crystal, space group, system, theory, Zn–S nearest-neighbour bond length for charge +2 [Å], Zn–S nearest-neighbour bond length for charge 0 [Å]
stibnite Sb2S3, Pnma, interstitial Zn, DD-RSH-CAM, 2.33, 2.31